DFT results

| crystal | symmetry | system | functional | result |
|---|---|---|---|---|
| Ga2 Th1 | I4$_{1}$/amd | (105) surface plane | DFT (PBEsol) | workfunction 4.03 eV |
| rhombohedral BiAlO3 | R3c | - | r2SCAN+rVV10 | shear modulus G 79 GPa; Young's modulus 200 GPa |